First-principles data

crystal  case  method  remark  average Be–As bond length (4 bonds of the defect Be, 64-site supercell, single k-point) [Å]
ZB AsGa  V_Ga-Be_Ga pair, charge state -1, Cs symmetry  RPBE at r²SCAN's lattice  the ground state's spin is unsure  2.288